Computed values

## orthorhombic intermetallic Y<sub>2</sub>Al<sub>3</sub> (space group Cmcm, orthorhombic), at the lattice parameters of Y<sub>2</sub>Ga<sub>3</sub>
PBEsol results
elastic-constant Debye temperature T<sub>D</sub>: 361.9 K